Computed values

Within r2SCAN+rVV10//rev-vdW-DF2, CH4 adsorbed on Pt(111) (remark: the same calculation in rev-vdW-DF2 missed its lab check on binding energies) is found to have a G<sub>ads</sub> (harmonic), 10 Pa, 200 °C of 0.61 eV, a G<sub>ads</sub> (harmonic), 10 Pa, 300 °C of 0.76 eV and a G<sub>ads</sub> (harmonic), 10 Pa, 400 °C of 0.92 eV.